formula	case	functional	remark	result
bare Ge(100) p(2×2) surface with tilted dimers	N atom (in C2H6N; bonded to 2 C, and to Ge of the surface) of reacted Sn(NMe2)4 (split into C6H18N3Sn (on Ge) and C2H6N (on Ge)), adsorbate coverage of 0.78 per nm²	PBEsol ΔSCF on r2SCAN+rVV10 geometries	its lab check passed, but had no case like this; other products may be lower	core-level N 1s binding energy (from the vacuum level of the adsorbate-free surface, calibrated to one measured line) 402.77 eV
clean W(110) surface	N atom (bonded to 2 C and Zr, and to W of the surface; one of 3 alike) of intact adsorbed Zr(NMe2)4, adsorbate coverage of 0.88 per nm²	PBEsol ΔSCF on r2SCAN+rVV10 geometries	its lab check passed, but had no case like this; at best metastable, as a reacted form is lower	core-level N 1s binding energy (from the Fermi level, calibrated to one measured line) 398.80 eV
Ir(111), with a quarter layer of O in fcc hollows (2×2)	N atom (bonded to 2 C and Al; one of 3 alike) of intact adsorbed Al(NMe2)3, coverage 0.98 per nm²	RPBE ΔSCF on r2SCAN+rVV10 geometries	its lab check passed, but had no case like this	core-level N 1s binding energy (from the Fermi level, calibrated to one measured line) 397.75 eV
hydroxylated monoclinic ZrO2(-111), with 4.5 bridging OH per nm²	N atom (in C4H12HfN2; bonded to 2 C and Hf; accepting an H bond from O) of the adsorbed product of the step O-H* + O-Hf(NMe2)3* → (O)2Hf(NMe2)2* + HNMe2 (earlier: Hf(NMe2)4 binds at O-H and loses NMe2 as HNMe2), coverage 0.75 per nm²	HSE06 ΔSCF on r2SCAN+rVV10 geometries	its lab check passed, but had no case like this; the product may have lower forms	core-level N 1s binding energy (from the vacuum level of the adsorbate-free surface, calibrated to one measured line) 402.37 eV
metal-insulator-metal stack of monoclinic (010) ZrO2 with (001) TiN electrodes and an additional oxygen dose of 5.5 × 10¹⁴ atoms/cm²	N atom (bonded to 1 Al at 1.90 Å and 4 Ti at 1.97 to 2.37 Å; bonded to the added Al; in the electrode's outer plane) at Al on Ti's site (1.0 Å outside the electrode's outer plane) in a stack	LAK ΔSCF on r2SCAN geometries	atoms' shifts narrowly missed their lab check; one small model of the interface; atoms move off their sites	core-level N 1s binding energy (from the Fermi level, calibrated to one measured line) 396.09 eV; core-level N 1s binding-energy shift (relative to the mean line inside the electrode without the defect) -1.02 eV
dried amorphous SiO2, with strained, exposed Si and 1.4 free OH per nm²	N atom (bonded to 2 C and Si) of intact adsorbed SiH2(NEt2)2, coverage 0.69 per nm²	HSE06 ΔSCF on r2SCAN+rVV10 geometries	its lab check passed, but had no case like this; one small patch, and a learned potential made the glass; the surface is metastable, as it has a lower form; at best metastable, as a reacted form is lower	core-level N 1s binding energy (from the vacuum level of the adsorbate-free surface, calibrated to one measured line) 404.68 eV
clean Cu(111) surface	N atom (bonded to O and Co, and to 2 Cu of the surface) of intact adsorbed Co(CO)3(NO), adsorbate coverage of 1.14 per nm²	r2SCAN ΔSCF on r2SCAN+rVV10 geometries	its lab check passed, but had no case like this	core-level N 1s binding energy (from the Fermi level, calibrated to one measured line) 398.38 eV
bare rutile SnO2(110)	N atom (in C9H17HfN2; bonded to 2 C and Hf; N-C 1.41 to 1.44 Å, N-Hf 2.12 Å) of reacted HfCp(NMe2)3 (split into C9H17HfN2 (on O) and C2H6N (on Sn)), coverage 0.78 per nm²	HSE06 ΔSCF on r2SCAN+rVV10 geometries	its lab check passed, but had no case like this; other products may be lower	core-level N 1s binding energy (from the vacuum level of the adsorbate-free surface, calibrated to one measured line) 403.89 eV
(0001)-oriented AlN with three-quarters of a monolayer of fluorine atoms, referenced to the topmost aluminum layer	N atom (bonded to 2 H and C, and to Al of the surface; donating 2 H bonds to F) of intact adsorbed aniline, adsorbate coverage of 1.00 per nm²	PBEsol ΔSCF on r2SCAN+rVV10 geometries	its lab check passed, but had no case like this; the slab has an unscreened polarization field; the slab's own field lowers the top's lines by roughly 0.55 eV against the substrate's; a bond of the surface opens	core-level N 1s binding energy (from the vacuum level of the adsorbate-free surface, calibrated to one measured line) 406.92 eV; core-level N 1s binding-energy shift (relative to the substrate's own line) 3.45 eV
OH/H-terminated Si(100)-(2×1) (one of each per dimer, all OH on the same side of the dimer row)	N atom (in C16H41HfN4; bonded to H, 2 C and Hf) of reacted Hf(NEt2)4 (turned into C16H41HfN4 (with H from the slab, on O)), adsorbate coverage of 0.42 per nm²	r2SCAN ΔSCF on r2SCAN+rVV10 geometries	its lab check passed, but had no case like this; the surface is metastable, as it has a lower form; other products may be lower	core-level N 1s binding energy (from the vacuum level of the adsorbate-free surface, calibrated to one measured line) 404.12 eV
bare β-Si3N4 (0001) surface	N atom (bonded to 2 C and Zr) of intact adsorbed Zr(NEtMe)4, adsorbate coverage of 0.67 per nm²	HSE06 ΔSCF on r2SCAN+rVV10 geometries	its lab check passed, but had no case like this; the surface is metastable, as it has a lower form; partly dissociated, with a bond stretched by over 18%	core-level N 1s binding energy (from the vacuum level of the adsorbate-free surface, calibrated to one measured line) 403.34 eV; core-level N 1s binding-energy shift (relative to the substrate's own line) 0.68 eV
bare alpha-Al2O3 (0001)	N atom (bonded to 2 C and Ta) of intact adsorbed Ta(NtBu)(NEt2)3, adsorbate coverage of 0.73 per nm²	HSE06 ΔSCF on r2SCAN+rVV10 geometries	its lab check passed, but had no case like this; partly dissociated, with a bond stretched by over 18%	core-level N 1s binding energy (from the vacuum level of the adsorbate-free surface, calibrated to one measured line) 403.27 eV
clean GaN(10-10)	surface N atom (bonded to 4 Ga; 0.1 Å below the adsorbate-free surface's top heavy atom) beside reacted NF3 (split into N2 (with N from the slab, on Ga) and 3 × F (on Ga)), adsorbate coverage of 1.01 per nm²	HSE06 ΔSCF on r2SCAN+rVV10 geometries	its lab check passed, but had no case like this; other products may be lower	core-level N 1s binding energy (from the vacuum level of the adsorbate-free surface, calibrated to one measured line) 401.47 eV; core-level N 1s binding-energy shift (relative to the substrate's own line) -0.32 eV
Si0.5Ge0.5(100), with OH on each dimer's Si and H on its Ge, on alternate sides of the row	N atom (in C8H25N4Zr; bonded to 2 C and Zr; one of 3 alike) of reacted Zr(NMe2)4 (turned into C8H25N4Zr (with H from the slab, on O)), coverage 0.82 per nm²	r2SCAN ΔSCF on r2SCAN+rVV10 geometries	its lab check passed, but had no case like this; one random arrangement of the alloy; other products may be lower	core-level N 1s binding energy (from the vacuum level of the adsorbate-free surface, calibrated to one measured line) 402.11 eV
fluorinated monoclinic HfO2(001), with 7.6 bridging F per nm²	N atom (bonded to 3 H, and to Hf of the surface; donating an H bond to O) of intact adsorbed NH3, coverage 0.95 per nm²	HSE06 ΔSCF on r2SCAN+rVV10 geometries	its lab check passed, but had no case like this; one of several forms of this termination; the surface is metastable, as it has a lower form	core-level N 1s binding energy (from the vacuum level of the adsorbate-free surface, calibrated to one measured line) 406.35 eV
nitrided SiO2 on the polar faces of 4H-SiC	N atom (bonded to 3 Si at 1.80 to 1.81 Å; 3.2 Å from the defect's centre; 1.0 Å into the 4H-SiC from the interface at the C face (000-1) of 4H-SiC) at interstitial H (charge -1; 0.2 Å into the amorphous SiO2 from the interface at the C face (000-1) of 4H-SiC) in a stack	PBEsol ΔSCF on HSE06 geometries	atoms' shifts narrowly missed their lab check; one small model of the interface; atoms move off their sites	core-level N 1s binding energy (from the valence band maximum of 4H-SiC, calibrated to one measured line) 396.57 eV
clean TiN(100)	N atom (in C4H13N2Si; bonded to 2 C and Si) of the adsorbed product of the step SiH(NMe2)3 → SiH(NMe2)2* + NMe2*, adsorbate coverage of 0.86 per nm²	PBEsol ΔSCF on r2SCAN+rVV10 geometries	its lab check passed, but had no case like this; the program warned about the relaxation's electronic state; the product may have lower forms; the hole is probably overscreened in this small cell	core-level N 1s binding energy (from the Fermi level, calibrated to one measured line) 399.07 eV; core-level N 1s binding-energy shift (relative to the substrate's own line) 1.63 eV
metal-insulator-metal stack of monoclinic (010) HfO2 with (001) TiN electrodes and an additional oxygen dose of 3.7 × 10¹⁴ atoms/cm²	N atom (bonded to 5 Ti at 2.04 to 2.10 Å; 2.3 Å from the defect's centre; 2.2 Å into the electrode from the electrode's outer plane) at a Ti vacancy (in the electrode's outer plane) in a stack	r2SCAN ΔSCF	atoms' shifts narrowly missed their lab check; one small model of the interface; includes a wider rearrangement of the stack; atoms move off their sites	core-level N 1s binding energy (from the Fermi level, calibrated to one measured line) 396.59 eV; core-level N 1s binding-energy shift (relative to the mean line inside the electrode without the defect) -0.57 eV
bare cubic TaN(100), distorted	N atom (bonded to 2 C and Si) of intact adsorbed SiH3(NiPr2), coverage 0.65 per nm²	RPBE ΔSCF on r2SCAN+rVV10 geometries	its lab check passed, but had no case like this; the thin slab distorts; the surface is metastable, as it has a lower form; the slab is probably too thin, so it may be 0.4 eV off; at best metastable, as a reacted form is lower; the hole is probably overscreened in this small cell	core-level N 1s binding energy (from the Fermi level, calibrated to one measured line) 399.05 eV; core-level N 1s binding-energy shift (relative to the substrate's own line) 0.60 eV
bare Rh(111)	N atom (in NH2; bonded to 2 H, and to 2 Rh of the surface) of the adsorbed product of the step NH3 → NH2* + H* (NH3 dissociates at a bond to H), coverage 1.01 per nm²	r2SCAN ΔSCF on r2SCAN+rVV10 geometries	the product may have lower forms	core-level N 1s binding energy (from the Fermi level, calibrated to one measured line) 398.05 eV
a-Al2O3/a-InGaZn4O7 stack	added N atom (bonded to 1 O at 1.50 Å, 2 Al at 1.88 to 1.94 Å and 1 Zn at 2.19 Å; 2.1 Å into the amorphous Al2O3 from the interface) at an O vacancy with 2 N in place of 2 O beside it (charge +2; 1.2 Å into the amorphous Al2O3 from the interface) in a stack	r2SCAN ΔSCF on HSE06 geometries	atoms' shifts narrowly missed their lab check; one small model of the interface; includes a wider rearrangement of the stack	core-level N 1s binding energy (on a scale that puts the mean O 1s line of the amorphous Al2O3 at 531 eV, calibrated to one measured line of each element) 398.58 eV
hydroxylated wurtzite ZnO(0001) with a bridging OH density of 5.6 × 10¹⁴ cm⁻²	N atom (in C5H13InNO; bonded to 3 C) of the adsorbed product of the step O-InMe(dmp)* + H2O → O-In(OH)(dmp)* + CH4 (earlier: InMe2(dmp) binds at O-H and loses Me as CH4; dmp = 3-dimethylaminopropyl), adsorbate coverage of 0.92 per nm²	PBEsol ΔSCF on r2SCAN+rVV10 geometries	its lab check passed, but had no case like this; the slab has an unscreened polarization field; the slab's own field lowers the top's lines by roughly 0.2 eV against the substrate's; the product may have lower forms	core-level N 1s binding energy (from the vacuum level of the adsorbate-free surface, calibrated to one measured line) 403.27 eV
p(2×1)-O/Mo(110) (0.5 ML, threefold hollow)	N atom (in C12H30HfN3; bonded to 2 C and Hf; one of 3 alike) of reacted Hf(NEt2)4 (split into C12H30HfN3 (on O) and C4H10N (on Mo)), adsorbate coverage of 0.55 per nm²	r2SCAN ΔSCF on r2SCAN+rVV10 geometries	its lab check passed, but had no case like this; other products may be lower	core-level N 1s binding energy (from the Fermi level, calibrated to one measured line) 397.43 eV
amorphous HfO2 on amorphous InGa3Zn2O8	added N atom (bonded to 2 Ga at 1.90 to 1.99 Å, 1 Zn at 1.95 Å and 1 Hf at 2.39 Å; 0.7 Å into the amorphous InGa3Zn2O8 from the interface) at an O vacancy with 2 N in place of 2 O beside it (charge 0; 0.2 Å into the amorphous InGa3Zn2O8 from the interface) in a stack	HSE06 ΔSCF	atoms' shifts narrowly missed their lab check; one small model of the interface; includes a wider rearrangement of the stack; atoms move off their sites	core-level N 1s binding energy (from the valence band maximum of amorphous InGa3Zn2O8, calibrated to one measured line) 394.27 eV